Calculated properties

According to DFT-r2SCAN, Sr3AsN(010) in Pnma (remark: may be polar) has a surface energy of 0.9 J/m².
According to r2SCAN+rVV10, the (103) surface of Ag2ZnSiSe4 in I-4 has a surface energy of 0.6 J/m².
At the r2SCAN+rVV10 level, indium(I) bromide(131) in Cmcm shows a surface energy of 0.2 J/m².
At the DFT-r2SCAN level, PbY8Ta3O21(111) in C2 (remark: may be polar) shows a surface energy of 1.2 J/m².
At the r2SCAN+rVV10 level, HgVO3(10-1) in P-1 shows a surface energy of 0.6 J/m².
According to DFT-r2SCAN, SrZn3Ti4O12(100) in Im-3 has a surface energy of 1.8 J/m².
At the DFT-r2SCAN level, Cu2SeS(001) in I-42d shows a surface energy of 0.5 J/m².
At the r2SCAN+rVV10 level, ZrOSe(211) in P213 shows a surface energy of 1.1 J/m².
According to DFT-r2SCAN, δ-Ni2Al3(11-20) (non-spin-polarized) has a surface energy of 1.9 J/m².
At the DFT-r2SCAN level, NaCa2Mg8Rh4(111) in I4/mmm shows a surface energy of 0.9 J/m².
According to DFT-r2SCAN, ScPt2In2(011) in Pmmn has a surface energy of 1.1 J/m².
At the DFT-PBEsol level, the (10-13) surface of Ti3Mo2GeC4 in P63/mmc shows a surface energy of 2.4 J/m².
According to DFT-r2SCAN, the (0001) surface of NaGe10MoTe8Se4 in P3m1 has a surface energy of 0.2 J/m².
At the DFT-r2SCAN level, La2OsPtAl2(010) in Pmc21 shows a surface energy of 1.2 J/m².
According to DFT-r2SCAN, palladium(II) selenide(10-11) in P63/mmc has a surface energy of 0.5 J/m².
At the DFT-r2SCAN level, La12AuTa3O28(100) in P2/m (remark: may be polar) shows a surface energy of 1.2 J/m².